First-principles data

1. Nb3 O8 V1 (Cmmm), -1% uniaxial strain parallel to [010]: DFT (PBEsol) (remark: not the ground state) net spin moment 0.26 μB per atom
2. Sc2Sb2SeS3Te2, sheet: RPBE (remark: doubtful) ionization energy 5.99 eV
3. ordered Sn$_{0.75}$Ge$_{0.25}$O$_{2}$ (Cmmm), -3% uniaxial strain parallel to [001]: revPBE atomic volume 11.9 Å^3/atom
4. hexagonal close-packed nickel, +3% equibiaxial strain in (0001), other strain components zero: revPBE (remark: without LO-TO splitting) maximum zone-center phonon frequency (no LO-TO splitting) 265 cm⁻¹
5. As1 Ga2 In2 Sb3 (Pmm2): DFT (r2SCAN) atomic volume 30.3 Å^3/atom
6. Au2 La1 Si2 (I4/mmm): DFT (PBE) theoretical E$_{gap}$ 0.00 eV
7. alpha-manganese monotelluride, -1% uniaxial strain parallel to [1-100]: DFT (PBEsol) net spin moment 0.00 μB per atom
8. titanium trialuminide (TiAl$_{3}$) (C2/m): PET-OMat-S (machine-learned potential) atomic volume 16.6 Å^3/atom